DFT results

Calculations on ordered Cd0.4Zn0.6Se0.2S0.2Te0.6 (space group Cm) (Cm ordered phase, 56% dissimilar pairs) with Stillinger-Weber (force field) yield a volume of 27.4 Å^3/atom.

Calculations on Fe2Si (space group P-62m) (6 GPa) with DFT (PBEsol) yield a volume of 10.6 Å^3/atom.

With MACE-MPA-0 (machine-learned potential), we obtain for Hf5Zn3 (space group P4/mmm) (biaxial ε_∥ = -1%, (001) plane) a volume of 19.2 Å^3/atom.

With HSE06 hybrid DFT, we obtain for Pb4SnS3Se2 (space group I4/mmm) (+1% [110] uniaxial strain) a volume of 27.5 Å^3/atom.